DFT results

At the DFT-PBEsol level, zincblende AlN with 8.33% Sc cation substitution (stress-free, Al₄₄Sc₄N₄₈ SQS supercell, one configuration) (remark: not checked against measurements) shows an energy relative to the wurtzite phase of 56.0 meV per formula unit.
According to DFT-r2SCAN, ZB AlN containing silicon dopants on 18.8% of cation sites and compensating cation vacancies at a site fraction of 6.25% (stress-free, Al₃₆Si₉N₄₈ SQS supercell, one configuration) (remark: not checked against measurements) has an energy relative to the wurtzite phase of 64.4 meV per formula unit.
At the DFT-PBEsol level, Ge-substituted AlN in the rocksalt structure (cation-site occupancy: 12.5% Ge, 4.17% compensating vacancies) (stress-free, Al₄₀Ge₆N₄₈ SQS supercell, one configuration) (remark: the same calculation in r2SCAN+rVV10 missed its lab check) shows an energy relative to the wurtzite phase of 246.5 meV per formula unit.
At the DFT (LDA) level, zincblende ZnO with 25% Ca cation substitution (stress-free, Zn₃₆Ca₁₂O₄₈ SQS supercell, one configuration) (remark: not checked against measurements) shows an energy relative to the wurtzite phase of 41.1 meV per formula unit.
At the DFT-PBEsol level, zincblende AlN with 50% Sc cation substitution (stress-free, Al₂₄Sc₂₄N₄₈ SQS supercell, one configuration) (remark: not checked against measurements) shows an energy relative to the wurtzite phase of 162.6 meV per formula unit.
According to r2SCAN+rVV10, rock salt GaN with Zn on 16.7% of the cation sites and Hf on 16.7% of the cation sites (stress-free, one quasi-random Ga32Zn8Hf8N48 cell) (remark: this method missed its lab check) has an energy relative to the wurtzite phase of 519.2 meV per formula unit.
At the DFT-PBEsol level, zincblende Al₀.₆₇Sc₀.₃₃N with 8.33% La cation substitution (stress-free, Al₂₈Sc₁₆La₄N₄₈ SQS supercell, one configuration) (remark: not checked against measurements) shows an energy relative to the wurtzite phase of 116.8 meV per formula unit.
At the DFT-r2SCAN level, La-doped layered hexagonal Al₀.₇₅Sc₀.₂₅N (12.5% of cation sites, layers held flat) (stress-free, Al₃₀Sc₁₂La₆N₄₈ SQS supercell, one configuration) (remark: not checked against measurements) shows an energy relative to the wurtzite phase of 170.6 meV per formula unit.
According to r2SCAN+rVV10, zincblende GaN with 16.7% Er cation substitution (stress-free, Ga₄₀Er₈N₄₈ SQS supercell, one configuration) (remark: not checked against measurements) has an energy relative to the wurtzite phase of 44.3 meV per formula unit.
At the r2SCAN+rVV10 level, In-doped layered hexagonal AlN (25% of cation sites, layers held flat) (stress-free, Al₃₆In₁₂N₄₈ SQS supercell, one configuration) (remark: not checked against measurements) shows an energy relative to the wurtzite phase of 331.4 meV per formula unit.
At the DFT-r2SCAN level, Zn+Mo co-substituted GaN in the zinc blende structure (cation site fractions: Zn 12.5%, Mo 4.17%) (stress-free, Ga₄₀Zn₆Mo₂N₄₈ SQS supercell, one configuration) (remark: not checked against measurements) shows an energy relative to the wurtzite phase of 5.1 meV per formula unit.
At the DFT-r2SCAN level, Sc-doped layered hexagonal GaN (37.5% of cation sites, layers held flat) (stress-free, Ga₃₀Sc₁₈N₄₈ SQS supercell, one configuration) (remark: not checked against measurements) shows an energy relative to the wurtzite phase of 178.3 meV per formula unit.
According to HSE06 on r2SCAN+rVV10 geometries, Mg+Si co-substituted GaN in the zinc blende structure (cation site fractions: Mg 8.33%, Si 8.33%) (stress-free, Ga₄₀Mg₄Si₄N₄₈ SQS supercell, one configuration) (remark: not checked against measurements) has an energy relative to the wurtzite phase of -3.0 meV per formula unit.
At the DFT-PBEsol level, Mg/Ti co-doped rocksalt GaN with 25% Mg and 25% Ti on the cation sites (stress-free, Ga₂₄Mg₁₂Ti₁₂N₄₈ SQS supercell, one configuration) (remark: the same calculation in r2SCAN+rVV10 missed its lab check) shows an energy relative to the wurtzite phase of 228.3 meV per formula unit.
At the DFT-PBEsol level, Zn+Si co-substituted GaN in the zinc blende structure (cation site fractions: Zn 4.17%, Si 4.17%) (stress-free, Ga₄₄Zn₂Si₂N₄₈ SQS supercell, one configuration) (remark: not checked against measurements) shows an energy relative to the wurtzite phase of 15.7 meV per formula unit.
At the r2SCAN+rVV10 level, rock salt-type AlN:Gd (4.17% of cations) (stress-free, Al₄₆Gd₂N₄₈ SQS supercell, one configuration) (remark: this method missed its lab check) shows an energy relative to the wurtzite phase of 359.8 meV per formula unit.
According to DFT-r2SCAN, magnesium and zirconium co-doped AlN, hexagonal BN-like polymorph with planarity enforced, 25% and 25% of cation sites respectively (stress-free, Al₂₄Mg₁₂Zr₁₂N₄₈ SQS supercell, one configuration) (remark: not checked against measurements) has an energy relative to the wurtzite phase of 51.9 meV per formula unit.
According to DFT (LDA), zincblende GaN with 12.5% Sc cation substitution (stress-free, Ga₄₂Sc₆N₄₈ SQS supercell, one configuration) (remark: not checked against measurements) has an energy relative to the wurtzite phase of 25.3 meV per formula unit.
At the DFT (LDA) level, rocksalt Al₀.₆₇Sc₀.₃₃N with O on 6.25% of the anion sites and compensating vacancies on 2.08% of the cation sites (stress-free, Al₃₁Sc₁₆N₄₅O₃ SQS supercell, one configuration) (remark: the same calculation in r2SCAN+rVV10 missed its lab check) shows an energy relative to the wurtzite phase of -3.3 meV per formula unit.
At the DFT (LDA) level, rock salt-type Ga₀.₇₅Sc₀.₂₅N:Y (2.08% of cations) (stress-free, Ga₃₅Sc₁₂YN₄₈ SQS supercell, one configuration) (remark: the same calculation in r2SCAN+rVV10 missed its lab check) shows an energy relative to the wurtzite phase of 425.5 meV per formula unit.
At the DFT (LDA) level, rock salt AlN with Ca on 12.5% of the cation sites and Si on 12.5% of the cation sites (stress-free, one quasi-random Al36Ca6Si6N48 cell) (remark: the same calculation in r2SCAN+rVV10 missed its lab check) shows an energy relative to the wurtzite phase of 289.9 meV per formula unit.
At the DFT (LDA) level, magnesium and niobium co-doped GaN, hexagonal BN-like polymorph with planarity enforced, 33.3% and 16.7% of cation sites respectively (stress-free, Ga₂₄Mg₁₆Nb₈N₄₈ SQS supercell, one configuration) (remark: not checked against measurements) shows an energy relative to the wurtzite phase of 94.6 meV per formula unit.
According to DFT-PBEsol, ZB Al₀.₇₅Sc₀.₂₅N containing germanium dopants on 18.8% of cation sites and compensating cation vacancies at a site fraction of 6.25% (stress-free, Al₂₄Sc₁₂Ge₉N₄₈ SQS supercell, one configuration) (remark: not checked against measurements) has an energy relative to the wurtzite phase of 63.2 meV per formula unit.
According to DFT-PBEsol, rock salt-type GaN:Yb (8.33% of cations) (stress-free, Ga₄₄Yb₄N₄₈ SQS supercell, one configuration) (remark: the same calculation in r2SCAN+rVV10 missed its lab check) has an energy relative to the wurtzite phase of 711.5 meV per formula unit.